formula, space group, system, theory, result
Al4MgSiP6, "P-42_1m, No. 113", -, r2SCAN meta-GGA, density 2.33 g/cm³; energy above competing phases 13 meV/atom; cohesive energy 4.09 eV/atom
IrScNaH6, "F-43m, No. 216", -, r2SCAN meta-GGA, bulk modulus 67 GPa
Sr2BaGe3O9, "P-1, No. 2", -, Boltzmann equation in the hybrid HSE06, "share of the lattice thermal conductivity that is tunnelling between modes at 300 K by the Boltzmann equation in HSE06 24.24 %; ratio of the lattice thermal conductivity in HSE06 at 300 K in the best direction to that in the worst 1.4; lattice thermal conductivity in HSE06 at 300 K in the worst direction 1.18 W/(m K); mean width of the phonons, as a share of their frequency, in HSE06 at 300 K 3.0 %; mean lattice thermal conductivity at 300 K by the Boltzmann equation in HSE06 1.41 W/(m K)"
PtIr4OsTa3Y3Sb6, "Pmm2, No. 25", -, r2SCAN meta-GGA, bulk modulus 150 GPa
InGe2SbTe6, "R3, No. 146", "temperature: 600, bands: hse06, carriers: holes, doping: 19", r²SCAN's bands fitted to HSE06's (with spin-orbit coupling), "band gap of the bands used, in HSE06 with spin-orbit coupling 0.93 eV"
PbSe4, P1, "level: amset-hse06, length: 12, thickness: 3, oxide: 0.7, gates: 2, supply: 0.6, off: -8", "DEVSIM and ngspice, from AMSET on HSE06's bands", delay of one stage of the ring 5.5 ps; energy that one stage of the ring takes in a cycle 2.52 fJ
Zn2MgO3, "Imm2, No. 44", -, r2SCAN meta-GGA, density 4.74 g/cm³; energy above competing phases 48 meV/atom
kesterite ZnCu2GeS4, -, -, "Boltzmann transport with scattering in proportion to the density of states (r²SCAN's bands fitted to HSE06's, with spin-orbit coupling)", "Seebeck coefficient with 10²¹ electrons per cm³ at 600 K, with scattering in proportion to the density of states 16 μV/K; Seebeck coefficient with 10²¹ holes per cm³ at 600 K, with scattering in proportion to the density of states 73 μV/K"
Ag2GeTe3, "Cc, No. 9", -, r2SCAN meta-GGA, volume 31.3 Å³ per atom
Sc2PS, "P4/mmm, No. 123", -, r2SCAN meta-GGA, density 3.49 g/cm³; energy above competing phases 1 meV/atom; cohesive energy 5.55 eV/atom; states at Fermi level 0.34 per eV per atom
Zn5CdSe3S3, "Pmc2_1, No. 26", -, "a photodiode's simulation (drift-diffusion, with HSE06's gap and AMSET on r²SCAN's bands)", saturation current density 5551.8 A/cm²; quantum efficiency at 405 nm 94 %
InCdHgNaTe4, "I-4, No. 82", "temperature: 600, bands: hse06, carriers: holes, doping: 19", r²SCAN's bands fitted to HSE06's (with spin-orbit coupling), "band gap of the bands used, in HSE06 with spin-orbit coupling 0.86 eV"
Ir2Sr2O7, "Fd-3m, No. 227", -, r2SCAN meta-GGA, density 7.86 g/cm³; energy above competing phases 70 meV/atom; cohesive energy 5.13 eV/atom; states at Fermi level 0.55 per eV per atom
IrHf, "P2_1/m, No. 11", without spin polarization, r2SCAN meta-GGA, volume 17.6 Å³ per atom
CoVScB6, "Pbam, No. 55", "(311)-oriented surface, without spin polarization", r2SCAN meta-GGA, work function 4.55 eV
InBiTe2, "R-3m, No. 166", (10-14)-oriented surface, r²SCAN+rVV10, work function 4.04 eV
Na2PbNiO4, C2/c, -, r²SCAN+U, density 6.62 g/cm³; energy above competing phases 47 meV/atom
Ag2Ba3, "R-3, No. 148", -, r²SCAN+rVV10, formation energy -0.19 eV per atom
CdBe2Te3, Cmc21, pair: Be Cd, "PET-MAD scaled to r²SCAN+rVV10, in a cluster expansion on structures that the potential relaxed and DFT didn't", "disordering temperature by a learned potential's cluster expansion, scaled to DFT 1270 K; temperature of full disorder by a learned potential's cluster expansion, scaled to DFT 1350 K; share of antisites at 1000 K by a learned potential's cluster expansion, scaled to DFT 4.1 %; ordering energy by a learned potential's cluster expansion, scaled to DFT 39 meV per atom"
TaP, P-6m2, -, r2SCAN meta-GGA, volume 15.8 Å³ per atom
LaNa2O2, "P-3m1, No. 164", -, r²SCAN+rVV10, density 3.56 g/cm³; energy above competing phases 69 meV/atom; cohesive energy 4.71 eV/atom; states at Fermi level 0.10 per eV per atom
Li5B3C11F2, "P3, No. 143", -, HSE06 hybrid DFT, theoretical least direct gap 0.91 eV; density 1.54 g/cm³; energy above competing phases 142 meV/atom
Pd4NiO5, "Cccm, No. 66", -, r²SCAN+U, bulk modulus 175 GPa
2H-NbTe2, P63/mmc, (0001) surface, r²SCAN+rVV10, work function 5.18 eV